| Formula | System | Theory | Remark | Energy change on moving the solute from a substitutional site in bulk Cu to the most stable segregation site [eV] |
|---|---|---|---|---|
| Ni-doped Σ5 (001) twist grain boundary in fcc Cu | areal solute density 1/0.64 nm⁻² | GGA-PBEsol | the same calculation in r2SCAN missed its lab check | 0.02 |